Calculated properties

We ran PBEsol on the band of the bend of OH bonded to Zn (one mode per cell) at the reacting site before the step Zn-O-H* + HfCl4 → Zn-O-HfCl3* + HCl (earlier: ZnMe2 binds at O-H and loses Me as CH4, then H2O replaces the grafted group's Me with OH, releasing CH4) on α-cristobalite SiO2(101) with 4.9 single silanols per nm² (1.6 nm² cell) (remark: not checked against measurements; rough, from few k-points) and found that its infrared intensity (per cell, summed over both in-plane directions) is 48 km/mol.